First-principles data

TaCo2 (Fd-3m, cubic), -0.75% (001) biaxial strain by HISS => density of states within about 0.2 eV of the Fermi level 0.508 states/eV per atom, spin polarisation near the Fermi level 12.40 %, largest spin moment on one atom 1.893 μB
C20H14MnO10 (P-1, triclinic) by CAM-B3LYP => largest spin moment on one atom 4.591 μB
Zr4CuIn3 (P4/mmm, tetragonal), fixed Zr4AuIn3 cell by GGA-PBEsol => elastic constant C33 141.7 GPa, elastic constant C44 65.36 GPa, Poisson's ratio (Hill average) 0.283, longitudinal speed of sound in a polycrystal 4.531 km/s, transverse speed of sound in a polycrystal 2.493 km/s, elastic Debye temperature 301.4 K
Mn5Pt (P-62m, hexagonal) by vdW-DF-cx (remark: doubtful: it includes the strain energy of another functional's geometry) => formation energy -0.09 eV/atom
VNi2Se6 (C2/m, monoclinic) by rVV10 => bulk modulus 42 GPa
W2TiS5Te (Cm, monoclinic), -0.5% (001) biaxial strain by GFN1-xTB (tight binding) (remark: doubtful: it relaxed to a cell whose proportions differ from the given one's by over 8%) => energy relative to the unstrained cell 0.383 meV/atom, mean in-plane stress, positive in tension -0.729 GPa
BaMgAg2Nb2O8 (P-3, trigonal) by N12-SX => calculated smallest direct gap 4.227 eV
diniobium nitride (I41/amd, tetragonal) by PBEsol+DMFT => calculated band gap 0.00 eV [experimental value: Nb2N (hexagonal, P63/mmc): band gap = 0 eV (a metal, no gap)]